Calculated properties

According to hybrid DFT (HSE06), the Al_In-Mo_In complex in bixbyite indium oxide (charge +1, spin 1, on the In site with 6 O at a mean 2.18 Å and the In site with 6 O at a mean 2.19 Å, about C1 symmetry, nucleus: Mo with 6 O at 2.01 to 2.17 Å, part of the defect and with the most spin) (remark: transition-metal guests' couplings missed their lab check; the orbital term is left out, and may be large) has an isotropic ⁹⁵Mo hyperfine coupling a of 83.9 MHz and an axial ⁹⁵Mo hyperfine coupling b (A∥ = a + 2b) of -10.4 MHz.
According to DD-PBE0 on HSE06 geometries, Pt_i in 4H-silicon carbide (4H polytype, charge +1, spin 1/2, about C1 symmetry, nucleus: Si with 3 C at 1.79 to 2.03 Å and 1 Pt at 2.14 Å, 2.95 Å from the atom with the most spin) (remark: the isotropic part lacks core polarization) has an isotropic ²⁹Si hyperfine coupling a of -42.4 MHz and an axial ²⁹Si hyperfine coupling b (A∥ = a + 2b) of -2.95 MHz.
According to a mean-field microkinetic model on rev-vdW-DF2 (worse than guessing on published processes), thermal ALD of CuAl2 on Al/Cu-terminated θ-CuAl2(101) from [Cu(Me-amd)]2, then AlI3, then H2 (doses: 10 Pa for 2 s then 100 Pa for 10 s then 100 Pa for 10 s, with 5 s purges, Me-amd: N,N'-dimethylacetamidinate) (remark: this model missed its lab check; growth from the precursor alone may be false; the precursor already loosens a ligand as it lands; the model has no sink for the precursor's carbon, so any that stays limits growth; saturation is unsure, as dense layers rebuild the surface; no growth of CuAl2, with solid C favoured; that may be false, as this functional puts deposition too far uphill) has a net Al growth per cycle (100 °C) of 0.00 atoms/nm² and a net Cu growth per cycle (100 °C) of 0.12 atoms/nm².
According to rev-vdW-DF2, the band of the bend of OH bonded to Si (mixed with the motion of the slab's own bonds; Si-O stretch of OH bonded to Si; the lower in wavenumber of 2 such; one mode per cell) at the reacting site after the step Mg-O-H* + HfCl4 → Mg-O-HfCl3* + HCl (earlier: MgCp2 binds at O-H and loses Cp as CpH, then H2O replaces the grafted group's Cp with OH, releasing CpH) on α-cristobalite SiO2(101) with 4.9 single silanols per nm² (1.6 nm² cell) (remark: such values missed their lab check in r2SCAN+rVV10; the product may have lower forms; less sure, as it couples to atoms that were held) has a harmonic wavenumber of 844 cm-1.
According to RPBE//rev-vdW-DF2, SiH4* dissociation to SiH3* + H* on the Si-terminated (011) surface of MnP-type RhSi, axes ordered b < a < c, with a precoverage of 12.6 Si per nm² (1.58 nm² of surface per periodic cell) (remark: the search may have missed a lower arrangement of the layer) has a reverse activation barrier from the separately adsorbed products of 1.20 eV and an energy of the transition state relative to the gas-phase reactant of 0.59 eV.
According to optB88-vdW//rev-vdW-DF2, the reaction Ru(hfac)2(CO)2* → Ru(hfac)2(CO)* + CO* on Ru(0001) precovered with 0.6 hfac per nm² (1.59 nm² cell, hfac: hexafluoroacetylacetonate) (remark: the same calculation in rev-vdW-DF2 missed its lab check on clean surfaces' barriers; an adsorbed state may be short-lived) has an activation barrier from the adsorbed reactant of 0.26 eV.
At the HSE06 on r2SCAN geometries level, an O atom (neighbours Zn at 1.90 Å (which has 3 O), Zn at 1.92 Å (3 O), Zn at 1.98 Å (4 O), Zn at 2.01 Å (4 O); 3.5 Å from the defect) at an O vacancy holding one H (charge +1; as H on metal; the missing O was bonded to 1 In and 3 Zn; nearest metals In at 2.0 Å, Zn at 2.1 Å, Zn at 2.3 Å, Zn at 3.1 Å and Zn at 3.2 Å) in amorphous In-Zn oxide (In:Zn = 1:5) (remark: such values missed their lab check; a learned potential made the glass) shows a quadrupole coupling C_Q of ¹⁷O of -2.16 MHz and a field-gradient asymmetry η of 0.37.
At the DFT (r2SCAN) level, Au_i in rhombohedral aluminum fluoride (remark: a lower state may be missing; the spin is unsure) shows a unpaired electrons (charge +2) of 1, a unpaired electrons (charge +1) of 0.0, a unpaired electrons (charge 0) of 1, a local moment on the Au atom (charge +2, in its PAW sphere) of 0.70 μB and a local moment on the Au atom (charge 0, in its PAW sphere) of 0.44 μB.